Relaxed structures from a DFT study of Ce on Si's site in GeSi3 (P-4m2)

They can include metastable forms and reference structures, such as a clean host or a free molecule. Learned potentials proposed many of the starting structures, and made any amorphous part.

A periodic cell (CeGe12Si35, atomic moments summing to 1.4 μB), relaxed in r2SCAN with forces of up to 0.25 eV/Å left:
48
Lattice="-3.8855 -7.7711 -5.4926 3.8855 -7.7711 5.4926 -7.7711 3.8855 5.4926" pbc="T T T"
Si -2.037 -5.804 -2.805
Si -6.7 -5.909 -2.081
Si -1.899 -11.649 -1.49
Si -1.901 -7.732 -1.458
Si -1.883 -3.911 -1.441
Si -5.809 -7.911 -1.346
Si -5.846 -3.839 -1.319
Ge -3.822 -11.674 -0.018
Ge -3.817 -7.789 -0.021
Ge -3.814 -3.877 -0.03
Ge -7.796 -3.852 0.065
Si -3.813 -5.819 1.34
Si 0.038 -1.905 1.346
Si -3.858 -9.736 1.378
Si 0.04 -9.701 1.359
Si -7.736 -5.853 1.388
Si 0.049 -5.819 1.383
Si -3.875 -1.971 1.414
Ce -0.839 -13.116 1.465
Si -7.815 -1.921 1.463
Si -5.796 -9.771 2.72
Si -1.917 -9.755 2.715
Si -1.892 -5.863 2.725
Si -9.704 -5.801 2.716
Si -5.74 -5.806 2.668
Si -5.83 -1.953 2.748
Si -1.897 -1.989 2.708
Si -5.633 -7.768 3.932
Si -5.814 -11.686 4.091
Si -1.889 -7.806 4.07
Si 2.005 -7.836 4.078
Si -5.792 -3.901 4.068
Si -1.898 -3.926 4.061
Si -5.814 -0.027 4.089
Ge -7.586 -7.435 5.125
Ge -7.728 -11.595 5.508
Ge -3.826 -7.805 5.495
Ge 0.061 -7.833 5.476
Ge -7.752 -3.859 5.468
Ge -3.847 -3.909 5.476
Ge -3.888 -0.072 5.535
Ge -7.747 0.015 5.503
Si -0.105 -5.88 6.853
Si -3.894 -5.849 6.859
Si -3.881 -2.013 6.921
Si -5.811 -5.861 8.207
Si -1.98 -5.851 8.238
Si -5.806 -2.004 8.253

A periodic cell (CeGe24Si71, atomic moments summing to 1.4 μB), relaxed in r2SCAN:
96
Lattice="7.7711 0 -10.9852 3.8855 11.6566 -5.4926 7.7711 3.8855 10.9852" pbc="T T T"
Si 9.707 7.776 -12.369
Si 13.605 11.697 -12.416
Si 9.731 11.546 -12.335
Ge 11.656 7.775 -10.978
Ge 7.76 11.612 -10.954
Ge 11.692 11.661 -10.978
Ge 7.81 0.1 -10.907
Si 11.631 5.833 -9.581
Si 7.79 5.864 -9.599
Si 11.653 9.722 -9.574
Si 15.53 13.606 -9.581
Si 7.744 9.703 -9.523
Ce 6.897 2.456 -9.427
Si 9.619 1.946 -8.299
Si 9.711 5.815 -8.224
Si 9.711 9.711 -8.227
Si 13.593 9.71 -8.231
Si 9.734 3.849 -6.907
Si 5.842 7.77 -6.893
Si 9.715 7.769 -6.886
Si 13.587 7.773 -6.883
Si 5.806 11.652 -6.866
Si 9.695 11.666 -6.895
Si 13.591 11.659 -6.89
Si 5.785 3.951 -6.788
Ge 7.799 3.887 -5.484
Ge 11.649 3.901 -5.476
Ge 7.778 7.778 -5.484
Ge 11.652 7.776 -5.478
Ge 7.761 11.671 -5.489
Ge 11.639 11.672 -5.506
Ge 15.534 11.657 -5.491
Si 3.898 1.94 -4.098
Si 7.761 1.949 -4.08
Si 7.778 5.84 -4.078
Si 11.668 5.841 -4.067
Si 3.897 5.911 -4.072
Si 3.895 9.738 -4.131
Si 7.757 9.731 -4.084
Si 11.63 9.742 -4.1
Si 15.537 9.721 -4.081
Si 11.641 13.606 -4.083
Si 15.534 13.602 -4.083
Si 1.968 5.877 -2.779
Si 13.569 9.744 -2.768
Si 17.497 13.56 -2.781
Si 5.822 1.949 -2.742
Si 9.707 1.941 -2.745
Si 5.837 5.845 -2.736
Si 9.722 5.825 -2.736
Si 13.612 5.809 -2.734
Si 5.81 9.73 -2.75
Si 9.702 9.716 -2.742
Si 13.587 13.599 -2.748
Si 2.104 3.902 -1.541
Si 5.842 3.896 -1.398
Si 9.714 3.884 -1.392
Si 13.664 3.87 -1.379
Si 5.827 7.795 -1.399
Si 9.713 7.771 -1.394
Si 13.61 7.8 -1.448
Si 9.694 11.664 -1.399
Si 13.586 11.668 -1.393
Ge 15.701 8.075 -0.328
Ge 3.914 3.878 0.013
Ge 7.774 3.891 0.01
Ge 11.68 3.865 -0.021
Ge 7.764 7.781 0.012
Ge 11.673 7.791 0.008
Ge 7.75 11.659 -0.002
Ge 11.639 11.669 -0.003
Ge 15.525 11.702 0.008
Si 3.837 1.947 1.429
Si 7.703 5.84 1.41
Si 11.515 5.815 1.385
Si 7.762 9.729 1.41
Si 11.635 9.733 1.413
Si 11.645 13.605 1.417
Si 5.803 1.944 2.737
Si 13.591 9.701 2.726
Si 9.694 13.602 2.746
Si 5.784 5.828 2.756
Si 9.626 5.829 2.763
Si 9.695 9.721 2.756
Si 13.578 13.597 2.773
Si 12.674 5.774 3.439
Si 5.809 3.884 4.094
Si 9.704 3.878 4.101
Si 9.7 7.786 4.1
Si 9.708 11.666 4.095
Ge 7.756 3.881 5.493
Ge 7.76 7.774 5.497
Ge 11.668 11.673 5.467
Ge 11.595 7.829 5.568
Si 7.772 5.832 6.897
Si 9.727 5.784 8.213

A periodic cell (CeGe24Si71, charge -1, atomic moments summing to 0.9 μB), relaxed in r2SCAN:
96
Lattice="7.7711 0 -10.9852 3.8855 11.6566 -5.4926 7.7711 3.8855 10.9852" pbc="T T T"
Si 9.692 5.785 -13.699
Si 9.704 9.69 -13.714
Si 9.699 7.738 -12.38
Si 9.685 11.698 -12.404
Si 13.609 11.687 -12.422
Ge 11.646 7.749 -10.987
Ge 11.653 11.654 -11.015
Ge 7.756 3.616 -10.879
Ce 7.739 0.848 -9.707
Si 7.757 5.681 -9.616
Si 11.63 5.804 -9.586
Si 7.78 9.619 -9.621
Si 11.655 9.708 -9.599
Si 15.513 13.554 -9.618
Si 9.682 5.795 -8.255
Si 5.853 9.691 -8.26
Si 9.708 9.685 -8.26
Si 13.596 9.691 -8.253
Si 9.826 2.027 -8.212
Si 13.594 13.57 -8.248
Si 9.734 3.905 -6.856
Si 5.828 7.739 -6.912
Si 9.703 7.745 -6.92
Si 13.588 7.751 -6.901
Si 9.703 11.63 -6.904
Si 13.598 11.633 -6.901
Si 5.887 11.663 -6.939
Si 5.782 3.912 -6.843
Ge 7.763 3.869 -5.491
Ge 11.661 3.878 -5.468
Ge 7.767 7.738 -5.506
Ge 11.639 7.743 -5.509
Ge 11.651 11.624 -5.503
Ge 15.543 11.619 -5.496
Ge 7.778 11.656 -5.467
Si 3.876 1.873 -4.095
Si 7.762 1.927 -4.089
Si 7.771 5.809 -4.082
Si 11.667 5.821 -4.075
Si 3.872 9.484 -4.065
Si 7.765 9.686 -4.101
Si 11.648 9.685 -4.096
Si 15.532 9.689 -4.076
Si 11.695 13.567 -4.09
Si 15.554 13.571 -4.095
Si 3.857 5.705 -4.025
Si 5.815 1.914 -2.754
Si 5.826 9.695 -2.753
Si 9.705 9.685 -2.754
Si 1.942 1.954 -2.746
Si 5.827 5.793 -2.739
Si 9.718 5.808 -2.744
Si 13.596 5.846 -2.738
Si 13.584 9.673 -2.741
Si 9.77 13.576 -2.746
Si 13.622 13.562 -2.746
Si 1.881 3.864 -1.357
Si 5.823 3.858 -1.4
Si 9.715 3.863 -1.402
Si 13.522 3.887 -1.446
Si 5.817 7.752 -1.404
Si 9.711 7.751 -1.4
Si 13.639 7.758 -1.363
Si 9.72 11.631 -1.411
Si 13.6 11.618 -1.406
Ge 7.769 3.848 -0.002
Ge 3.873 3.861 -0.012
Ge 11.638 3.884 0.032
Ge 7.762 7.736 -0.005
Ge 11.657 7.749 -0.005
Ge 15.539 11.538 -0.003
Ge 7.763 11.609 -0.029
Ge 11.656 11.633 -0.002
Ge 15.531 15.465 -0.01
Si 3.95 1.95 1.433
Si 7.722 5.796 1.403
Si 11.581 5.837 1.439
Si 7.768 9.683 1.394
Si 11.652 9.692 1.406
Si 11.649 13.581 1.406
Si 5.791 5.801 2.744
Si 9.642 5.797 2.749
Si 9.703 9.675 2.741
Si 13.605 9.685 2.736
Si 9.677 13.568 2.72
Si 13.466 5.929 2.792
Si 5.821 3.865 4.094
Si 9.704 3.856 4.082
Si 9.697 7.741 4.097
Si 9.705 11.62 4.079
Ge 11.65 14.339 4.652
Ge 7.765 3.857 5.49
Ge 7.757 7.748 5.496
Ge 11.626 7.7 5.524
Ge 11.65 11.459 5.482
Si 7.766 5.805 6.899

A periodic cell (CeGe24Si71, charge -1, atomic moments summing to 0.9 μB), relaxed in r2SCAN:
96
Lattice="7.7711 0 -10.9852 3.8855 11.6566 -5.4926 7.7711 3.8855 10.9852" pbc="T T T"
Si 9.716 5.844 -13.731
Si 9.737 9.722 -13.737
Si 9.707 7.785 -12.386
Si 9.674 11.689 -12.413
Si 13.672 11.569 -12.299
Ge 7.781 7.769 -10.958
Ge 11.656 7.771 -10.991
Ge 7.776 11.653 -10.954
Ge 11.647 11.664 -11.003
Ge 7.784 0.144 -10.919
Ge 7.802 3.763 -10.912
Si 7.772 5.795 -9.601
Si 11.638 5.835 -9.575
Si 7.777 9.709 -9.563
Si 11.661 9.718 -9.586
Si 15.564 13.601 -9.55
Ce 8.313 1.938 -8.653
Si 5.837 5.814 -8.244
Si 9.696 5.842 -8.234
Si 5.831 9.704 -8.239
Si 9.729 9.718 -8.229
Si 13.59 9.709 -8.215
Si 13.605 13.589 -8.234
Si 5.782 3.857 -6.91
Si 5.826 7.761 -6.898
Si 9.728 7.778 -6.879
Si 13.587 7.774 -6.872
Si 5.788 11.638 -6.893
Si 9.73 11.656 -6.878
Si 13.599 11.658 -6.879
Si 9.801 3.965 -6.806
Ge 7.763 3.862 -5.512
Ge 3.903 7.783 -5.47
Ge 7.772 7.77 -5.5
Ge 11.661 7.782 -5.457
Ge 7.753 11.633 -5.524
Ge 11.667 11.666 -5.466
Ge 15.544 11.655 -5.481
Ge 3.895 3.891 -5.44
Ge 11.729 3.946 -5.394
Si 3.89 1.941 -4.059
Si 7.777 1.937 -4.081
Si 7.781 5.826 -4.103
Si 3.891 5.85 -4.066
Si 7.771 9.716 -4.086
Si 11.666 9.733 -4.06
Si 15.538 9.72 -4.072
Si 3.895 9.766 -4.114
Si 11.687 13.61 -4.054
Si 15.56 13.605 -4.079
Si 11.695 5.885 -4.002
Si 1.943 1.94 -2.726
Si 5.836 1.935 -2.731
Si 5.847 5.819 -2.741
Si 9.713 5.824 -2.733
Si 13.635 5.846 -2.687
Si 5.827 9.689 -2.749
Si 9.71 9.717 -2.74
Si 13.607 9.697 -2.709
Si 13.632 13.589 -2.729
Si 1.904 3.912 -1.408
Si 5.839 3.886 -1.394
Si 9.706 3.879 -1.402
Si 13.642 3.897 -1.355
Si 5.842 7.762 -1.392
Si 9.695 7.78 -1.398
Si 9.72 11.659 -1.395
Si 13.616 11.655 -1.382
Si 13.652 7.774 -1.334
Ge 3.866 3.917 -0.041
Ge 7.774 3.877 0.015
Ge 11.652 3.877 -0.011
Ge 7.77 7.763 0.025
Ge 11.646 7.777 -0.01
Ge 11.66 11.65 0.005
Ge 7.838 11.595 0.096
Si 3.933 1.957 1.317
Si 7.717 5.822 1.418
Si 11.495 5.831 1.367
Si 11.656 9.71 1.415
Si 11.653 13.596 1.417
Si 7.795 9.657 1.494
Si 5.819 1.946 2.749
Si 13.343 5.835 2.706
Si 5.797 5.835 2.76
Si 9.632 5.818 2.765
Si 9.744 9.692 2.798
Si 9.724 13.607 2.787
Si 3.164 1.93 3.541
Si 5.839 3.897 4.099
Si 9.723 3.878 4.106
Si 9.731 7.756 4.126
Si 9.728 11.656 4.119
Ge 7.779 3.882 5.505
Ge 7.771 7.775 5.505
Si 7.777 5.833 6.911

A periodic cell (CeGe12Si35, charge -1, atomic moments summing to 0.9 μB), relaxed in r2SCAN with forces of up to 0.13 eV/Å left:
48
Lattice="-3.8855 -7.7711 -5.4926 3.8855 -7.7711 5.4926 -7.7711 3.8855 5.4926" pbc="T T T"
Si -2.088 -5.814 -2.792
Si -1.92 -9.663 -2.712
Si -5.894 -5.705 -2.503
Si -1.88 -11.592 -1.394
Si -1.906 -7.7 -1.396
Si -1.937 -3.916 -1.419
Si -5.839 -7.71 -1.301
Si -5.847 -3.771 -1.266
Ge -3.837 -7.72 0.037
Ge -3.829 -3.82 0.038
Ge -3.809 -11.606 0.053
Ge -7.786 -7.757 0.074
Ge 0.008 -7.798 0.054
Ge -0.011 -3.951 0.052
Ge -7.772 -3.783 0.125
Ce -0.461 -14.324 0.81
Si -0.006 -9.768 1.38
Si -3.839 -9.654 1.445
Si -7.75 -5.786 1.436
Si -3.834 -5.762 1.425
Si 0.019 -5.877 1.456
Si 0.016 -1.962 1.458
Si -7.819 -1.869 1.53
Si -3.853 -1.912 1.463
Si -1.903 -9.67 2.796
Si -5.801 -9.618 2.769
Si -1.909 -5.777 2.81
Si 1.962 -5.789 2.792
Si -5.775 -5.749 2.753
Si -5.818 -1.889 2.79
Si -1.916 -1.871 2.817
Si 1.872 -7.82 3.997
Si -5.735 -11.558 4.087
Si -5.782 -7.671 4.079
Si -1.901 -7.723 4.139
Si -5.818 -3.835 4.123
Si -1.885 -3.829 4.147
Si -5.824 0.044 4.128
Ge -7.73 2.717 4.634
Ge -7.692 -7.761 5.482
Ge -3.855 -7.76 5.523
Ge -3.859 -3.856 5.514
Ge 0.05 -7.741 5.564
Si -3.858 -5.806 6.897
Si -3.875 -1.928 6.942
Si 0.053 -5.779 6.969
Si -5.842 -5.884 8.192
Si -1.921 -5.78 8.266

A periodic cell (CeGe24Si71, charge -1, atomic moments summing to 0.9 μB), relaxed in r2SCAN:
96
Lattice="7.7711 0 -10.9852 3.8855 11.6566 -5.4926 7.7711 3.8855 10.9852" pbc="T T T"
Si 9.709 9.73 -13.712
Si 9.704 7.779 -12.38
Si 9.69 11.703 -12.368
Si 13.601 11.668 -12.431
Ge 11.655 7.759 -10.989
Ge 11.668 11.65 -11.004
Ge 7.814 3.803 -10.905
Ce 7.265 1.081 -10.114
Si 7.761 5.798 -9.605
Si 11.633 5.814 -9.589
Si 7.782 9.677 -9.612
Si 11.66 9.712 -9.592
Si 15.498 13.557 -9.646
Si 9.593 1.891 -8.356
Si 9.687 5.794 -8.252
Si 5.854 9.721 -8.257
Si 9.713 9.69 -8.258
Si 13.602 9.698 -8.251
Si 5.832 5.85 -8.243
Si 13.597 13.582 -8.25
Si 5.706 2.077 -8.058
Si 9.679 3.813 -6.965
Si 9.705 7.748 -6.92
Si 5.829 7.78 -6.893
Si 13.591 7.759 -6.906
Si 9.704 11.634 -6.904
Si 13.596 11.645 -6.904
Si 5.89 11.703 -6.946
Si 5.783 3.988 -6.801
Ge 7.782 3.881 -5.493
Ge 11.609 3.86 -5.534
Ge 3.885 7.673 -5.469
Ge 7.775 7.749 -5.497
Ge 11.641 7.76 -5.52
Ge 11.651 11.636 -5.503
Ge 15.544 11.638 -5.504
Ge 7.777 11.665 -5.475
Si 3.882 1.927 -4.092
Si 7.762 1.935 -4.091
Si 7.78 5.816 -4.078
Si 11.642 5.818 -4.12
Si 7.764 9.701 -4.097
Si 11.651 9.695 -4.098
Si 15.54 9.706 -4.089
Si 11.659 13.578 -4.089
Si 15.553 13.584 -4.09
Si 3.865 5.774 -4.022
Si 3.892 9.631 -4.048
Si 13.578 5.853 -2.773
Si 9.709 9.696 -2.754
Si 13.592 9.688 -2.757
Si 9.709 13.583 -2.759
Si 13.602 13.576 -2.756
Si 5.821 1.923 -2.749
Si 5.834 5.797 -2.734
Si 9.726 5.819 -2.742
Si 5.835 9.69 -2.734
Si 17.469 9.726 -2.73
Si 13.477 3.845 -1.557
Si 1.916 3.922 -1.39
Si 5.824 3.864 -1.396
Si 9.723 3.876 -1.4
Si 5.832 7.75 -1.4
Si 9.722 7.761 -1.395
Si 13.648 7.775 -1.375
Si 9.707 11.643 -1.412
Si 13.603 11.634 -1.416
Ge 3.875 3.86 -0.003
Ge 7.773 3.857 -0.001
Ge 11.657 3.892 0.025
Ge 7.772 7.738 0.002
Ge 11.674 7.765 -0.001
Ge 7.746 11.605 -0.033
Ge 11.656 11.643 -0.019
Ge 15.539 11.624 -0.012
Ge 15.522 15.514 0.006
Si 3.853 1.94 1.44
Si 7.744 5.802 1.408
Si 7.775 9.69 1.399
Si 11.658 9.712 1.404
Si 11.662 13.588 1.391
Si 11.641 5.857 1.46
Si 5.8 5.81 2.739
Si 9.674 5.794 2.747
Si 9.712 9.679 2.744
Si 9.669 13.527 2.664
Si 5.807 3.87 4.082
Si 9.703 3.861 4.087
Si 9.71 7.745 4.092
Si 9.717 11.627 4.082
Ge 11.654 14.358 4.612
Ge 7.754 3.869 5.48
Ge 7.762 7.759 5.485
Ge 11.619 7.765 5.539
Si 7.765 5.819 6.89
Si 9.71 5.876 8.231

A periodic cell (CeGe12Si35, charge +1, atomic moments summing to 0.8 μB), relaxed in r2SCAN with forces of up to 0.15 eV/Å left:
48
Lattice="-3.8855 -7.7711 -5.4926 3.8855 -7.7711 5.4926 -7.7711 3.8855 5.4926" pbc="T T T"
Si -6.144 -6.068 -2.708
Si -2.011 -11.669 -1.506
Si -5.943 -3.953 -1.37
Si -1.819 -3.9 -1.363
Si -5.9 -7.908 -1.339
Si -1.889 -7.865 -1.348
Ge -3.888 -7.796 -0.029
Ge -7.852 -3.914 0.022
Ge -3.872 -3.898 -0.029
Ge -0.04 -15.175 0.202
Si -3.853 -5.845 1.341
Si -3.892 -9.753 1.352
Si 0.033 -9.669 1.387
Si -7.764 -5.857 1.402
Si 0.008 -5.812 1.41
Si -7.636 -1.956 1.375
Si -3.84 -1.958 1.382
Si 0.007 -1.771 1.391
Ce -0.036 -12.425 2.224
Si -1.968 -9.771 2.718
Si -5.815 -9.742 2.708
Si -1.941 -5.88 2.723
Si 1.936 -5.887 2.744
Si -9.714 -5.827 2.713
Si -5.781 -5.783 2.665
Si -1.914 -2.004 2.728
Si -5.751 -1.942 2.74
Si -9.4 -2.093 2.836
Si -5.722 -7.741 3.942
Si -1.951 -7.825 4.064
Si -5.786 -3.889 4.057
Si -1.936 -3.944 4.06
Si -5.821 0.009 4.079
Si -5.932 -11.601 4.15
Si 1.964 -7.744 4.178
Ge -7.732 -7.675 5.124
Ge -3.885 -7.782 5.484
Ge -0.034 -7.799 5.482
Ge -7.718 -3.853 5.475
Ge -3.868 -3.9 5.477
Ge -0.004 -3.923 5.469
Ge -3.93 -0.052 5.548
Ge -7.702 0.077 5.558
Si -0.183 -5.851 6.877
Si -3.919 -5.833 6.878
Si -3.904 -1.988 6.908
Si -5.8 -5.828 8.278
Si -2.053 -5.791 8.285

A periodic cell (CeGe24Si71, charge +1, atomic moments summing to 1 μB), relaxed in r2SCAN with forces of up to 0.10 eV/Å left:
96
Lattice="7.7711 0 -10.9852 3.8855 11.6566 -5.4926 7.7711 3.8855 10.9852" pbc="T T T"
Si 9.679 9.722 -13.683
Si 9.711 7.775 -12.363
Si 9.715 11.693 -12.383
Si 13.586 11.698 -12.423
Ge 7.77 7.85 -10.966
Ge 11.665 7.778 -10.98
Ge 11.662 11.661 -10.995
Ce 7.676 1.994 -10.585
Si 11.658 5.843 -9.578
Si 11.666 9.728 -9.583
Si 7.8 9.776 -9.578
Si 15.516 13.589 -9.619
Si 7.765 5.98 -9.459
Si 5.88 1.941 -8.255
Si 9.647 1.945 -8.318
Si 9.746 5.824 -8.206
Si 9.732 9.719 -8.231
Si 13.604 9.714 -8.242
Si 9.713 3.849 -6.916
Si 5.824 3.854 -6.887
Si 5.833 7.778 -6.875
Si 9.727 7.778 -6.879
Si 13.597 7.775 -6.897
Si 5.893 11.61 -6.919
Si 9.707 11.669 -6.899
Si 13.598 11.661 -6.902
Ge 3.893 0.025 -5.501
Ge 7.778 3.882 -5.503
Ge 11.65 3.888 -5.502
Ge 7.781 7.765 -5.485
Ge 11.672 7.78 -5.477
Ge 7.795 11.665 -5.456
Ge 11.652 11.682 -5.51
Ge 15.539 11.662 -5.5
Si 7.771 1.947 -4.094
Si 3.89 1.952 -4.078
Si 3.906 5.788 -4.086
Si 7.783 5.821 -4.091
Si 11.659 5.83 -4.078
Si 7.779 9.705 -4.082
Si 11.635 9.75 -4.116
Si 15.546 9.722 -4.101
Si 11.671 13.61 -4.086
Si 15.546 13.596 -4.081
Si 3.882 9.565 -3.955
Si 9.712 1.942 -2.751
Si 13.581 9.771 -2.797
Si 5.831 1.947 -2.747
Si 5.845 5.823 -2.743
Si 9.721 5.827 -2.738
Si 13.63 5.822 -2.745
Si 5.865 9.709 -2.711
Si 9.721 9.716 -2.742
Si 9.738 13.599 -2.749
Si 13.606 13.61 -2.744
Si 13.532 7.835 -1.462
Si 13.538 3.825 -1.448
Si 2.03 3.914 -1.441
Si 5.842 3.887 -1.4
Si 9.72 3.885 -1.401
Si 5.844 7.763 -1.387
Si 9.724 7.773 -1.397
Si 9.709 11.663 -1.404
Si 13.602 11.678 -1.393
Ge 15.559 8.553 -0.413
Ge 3.922 3.877 0.036
Ge 7.78 3.89 0.006
Ge 11.647 3.895 0.031
Ge 7.784 7.767 0.013
Ge 11.652 7.769 0.039
Ge 7.749 11.646 -0.031
Ge 11.651 11.658 -0.008
Si 7.765 5.832 1.412
Si 7.769 9.724 1.397
Si 11.652 9.734 1.412
Si 11.662 13.605 1.39
Si 3.884 1.948 1.456
Si 11.675 5.832 1.461
Si 5.825 5.827 2.748
Si 9.7 5.83 2.743
Si 9.705 9.71 2.745
Si 9.692 13.553 2.684
Si 13.619 13.566 2.709
Si 13.56 9.703 2.792
Si 5.824 3.887 4.089
Si 9.721 3.898 4.091
Si 9.715 7.771 4.09
Si 9.709 11.654 4.089
Ge 11.658 14.849 5.173
Ge 7.771 3.883 5.479
Ge 7.771 7.778 5.482
Ge 11.653 7.756 5.488
Ge 11.649 11.608 5.498
Si 7.774 5.832 6.875
Si 9.693 5.817 8.233
Si 9.728 9.748 8.208

A periodic cell (CeGe12Si35, charge +1, atomic moments summing to 0.9 μB), relaxed in r2SCAN with forces of up to 0.20 eV/Å left:
48
Lattice="-3.8855 -7.7711 -5.4926 3.8855 -7.7711 5.4926 -7.7711 3.8855 5.4926" pbc="T T T"
Ce -3.842 -6.74 -3.742
Si -6.102 -5.678 -2.613
Si -1.917 -11.648 -1.373
Si -5.886 -7.706 -1.378
Si -1.866 -7.723 -1.362
Si -5.893 -3.771 -1.341
Si -1.939 -3.772 -1.314
Ge -3.889 -11.622 -0.02
Ge -3.88 -7.716 -0.02
Ge -3.915 -3.864 0.025
Ge -0.024 -11.937 0.093
Ge -7.803 -3.831 0.08
Si -0.059 -9.887 1.351
Si -3.9 -9.679 1.368
Si -0.013 -5.895 1.405
Si -7.754 -5.809 1.414
Si -3.899 -5.804 1.412
Si 0.046 -2.033 1.422
Si -7.713 -1.868 1.425
Si -3.869 -1.925 1.402
Si -5.843 -9.662 2.71
Si -1.968 -9.67 2.725
Si 1.869 -9.744 2.667
Si -1.949 -5.786 2.742
Si 1.926 -5.791 2.74
Si -1.941 -1.874 2.733
Si -9.668 -5.789 2.778
Si -5.826 -5.838 2.772
Si -5.786 -1.935 2.755
Si -9.421 -1.787 2.952
Si -5.73 -11.639 3.986
Si 1.819 -7.787 3.971
Si -5.888 -7.781 4.12
Si -1.954 -7.731 4.066
Si -5.83 -3.887 4.081
Si -1.935 -3.833 4.072
Si -5.829 0.013 4.07
Ge -3.9 -7.751 5.463
Ge -0.021 -7.771 5.491
Ge -7.73 -3.979 5.544
Ge -3.888 -3.869 5.475
Ge -7.75 -0.063 5.516
Ge -3.926 0.01 5.523
Si -0.069 -5.806 6.845
Si -3.932 -5.821 6.86
Si -3.91 -1.947 6.889
Si -1.981 -5.839 8.182
Ge -3.896 -4.489 10.451

A periodic cell (CeGe12Si35, charge +2), relaxed in HSE06 with forces of up to 0.15 eV/Å left:
48
Lattice="-3.8855 -7.7711 -5.4926 3.8855 -7.7711 5.4926 -7.7711 3.8855 5.4926" pbc="T T T"
Si -6.103 -6.046 -2.749
Si -2.016 -11.674 -1.495
Si -5.891 -7.888 -1.357
Si -1.909 -7.863 -1.365
Si -5.944 -3.934 -1.352
Si -1.822 -3.889 -1.344
Ge -3.894 -7.784 -0.034
Ge -7.867 -3.929 0.027
Ge -3.876 -3.885 -0.014
Ge -0.029 -15.22 0.169
Si -3.899 -9.739 1.348
Si -3.856 -5.844 1.347
Si 0.025 -9.679 1.393
Si -7.76 -5.875 1.398
Si 0.002 -5.833 1.411
Si -7.637 -1.955 1.366
Si -3.831 -1.943 1.386
Si 0.005 -1.781 1.391
Ce -0.023 -12.355 2.341
Si -1.976 -9.768 2.714
Si -5.82 -9.738 2.71
Si -1.944 -5.876 2.726
Si 1.933 -5.887 2.744
Si -9.711 -5.834 2.703
Si -5.786 -5.786 2.67
Si -1.907 -2 2.731
Si -5.75 -1.944 2.736
Si -9.437 -2.093 2.796
Si -5.731 -7.747 3.959
Si -5.93 -11.602 4.141
Si -1.95 -7.822 4.067
Si -5.781 -3.89 4.057
Si -1.938 -3.94 4.066
Si -5.811 0.01 4.073
Si 1.967 -7.747 4.176
Ge -7.742 -7.71 5.157
Ge -3.884 -7.782 5.482
Ge -0.027 -7.8 5.471
Ge -7.727 -3.866 5.45
Ge -3.867 -3.901 5.48
Ge -0.009 -3.914 5.473
Ge -3.921 -0.062 5.538
Ge -7.686 0.057 5.557
Si -3.916 -5.833 6.876
Si -0.174 -5.849 6.865
Si -3.905 -1.992 6.91
Si -5.798 -5.831 8.271
Si -2.045 -5.794 8.277

A periodic cell (CeGe12Si35, charge +2), relaxed in HSE06 with forces of up to 0.14 eV/Å left:
48
Lattice="-3.8855 -7.7711 -5.4926 3.8855 -7.7711 5.4926 -7.7711 3.8855 5.4926" pbc="T T T"
Si -6.157 -6.077 -2.727
Si -2.02 -11.683 -1.491
Si -1.915 -7.876 -1.358
Si -5.975 -3.951 -1.362
Si -5.902 -7.911 -1.346
Si -1.814 -3.87 -1.345
Ge -3.9 -7.789 -0.031
Ge -7.872 -3.932 0.033
Ge -3.889 -3.895 -0.031
Ge -0.034 -15.237 0.168
Si -3.898 -9.746 1.35
Si -3.857 -5.847 1.345
Si 0.029 -9.645 1.395
Si -7.761 -5.879 1.402
Si 0.005 -5.822 1.411
Si -7.612 -1.959 1.355
Si -3.829 -1.951 1.371
Si 0.012 -1.789 1.396
Ce -0.033 -12.385 2.323
Si -1.975 -9.77 2.716
Si -5.819 -9.741 2.708
Si -1.942 -5.877 2.722
Si 1.933 -5.891 2.744
Si -9.709 -5.84 2.709
Si -5.786 -5.785 2.67
Si -1.911 -2.006 2.724
Si -5.736 -1.94 2.737
Si -9.341 -2.089 2.849
Si -5.711 -7.751 3.957
Si -5.933 -11.601 4.145
Si -1.948 -7.821 4.059
Si -5.78 -3.886 4.054
Si -1.936 -3.941 4.061
Si -5.811 0.013 4.072
Si 1.959 -7.744 4.178
Ge -7.733 -7.599 5.117
Ge -7.723 -3.847 5.446
Ge -3.872 -7.776 5.486
Ge -0.034 -7.798 5.474
Ge -3.866 -3.905 5.476
Ge -0.012 -3.919 5.477
Ge -3.928 -0.067 5.545
Ge -7.684 0.059 5.554
Si -0.195 -5.855 6.865
Si -3.918 -5.83 6.88
Si -3.908 -1.998 6.911
Si -5.798 -5.817 8.271
Si -2.054 -5.788 8.281

A periodic cell (CeGe12Si35, charge +1, net moment 1 μB), relaxed in HSE06 with forces of up to 0.14 eV/Å left:
48
Lattice="-3.8855 -7.7711 -5.4926 3.8855 -7.7711 5.4926 -7.7711 3.8855 5.4926" pbc="T T T"
Si -2.05 -5.823 -2.802
Si -6.47 -5.975 -2.214
Si -1.979 -11.645 -1.497
Si -1.942 -7.741 -1.443
Si -1.911 -3.922 -1.437
Si -5.848 -7.978 -1.279
Si -5.897 -3.89 -1.286
Ge -0.013 -15.432 0.046
Ge -3.864 -11.68 0.018
Ge -3.844 -7.798 0.008
Ge -3.842 -3.895 -0.025
Ge -0.005 -3.862 0.012
Ge -7.861 -3.857 0.07
Si -0.011 -1.889 1.348
Ce -0.77 -12.895 1.398
Si -3.889 -9.741 1.395
Si 0.004 -9.657 1.389
Si -7.77 -5.847 1.395
Si -3.836 -5.829 1.351
Si 0.005 -5.804 1.404
Si -3.905 -1.989 1.417
Si -7.828 -1.934 1.466
Si -5.836 -9.771 2.724
Si -1.96 -9.786 2.736
Si -1.929 -5.893 2.747
Si -9.741 -5.782 2.701
Si -5.772 -5.796 2.665
Si -1.931 -2.018 2.721
Si 1.928 -5.895 2.767
Si -5.849 -1.966 2.753
Si -5.632 -7.771 3.934
Si -5.876 -11.674 4.109
Si -1.911 -7.836 4.094
Si 1.965 -7.834 4.096
Si -1.925 -3.951 4.078
Si -5.814 -3.907 4.081
Si -5.845 -0.03 4.087
Ge -7.636 -7.213 4.98
Ge -3.845 -7.805 5.515
Ge 0.03 -7.842 5.501
Ge -3.873 -3.9 5.485
Ge -7.781 -3.827 5.461
Ge -3.945 -0.064 5.552
Si -0.109 -5.892 6.894
Si -3.914 -5.841 6.86
Si -3.918 -2.001 6.929
Si -5.827 -5.86 8.219
Si -2.016 -5.841 8.263
